Formula & Space group & Case & Functional & Remark & E_vac − E_CBM [eV] \\
\hline
orthorhombic ordered SnS1.5Se0.5 & Pmc2_1 & two-dimensional structure, 1L & HSE03 & doubtful & 5.23 \\
tetragonal ordered Zr0.5Ti0.5O2(100) surface & I-4m2 & 3.9-Å-thick slab & DFT-PBE & - & 3.59 \\
tetragonal Sr2GaTaO6(100) surface & I4/m & 11.1-Å-thick slab & DFT-PBE & - & 2.58 \\
Mg2HgZn2Te5 & R3m & (11-20) surface, 4.5 Å film & DFT-PBE & - & 3.44 \\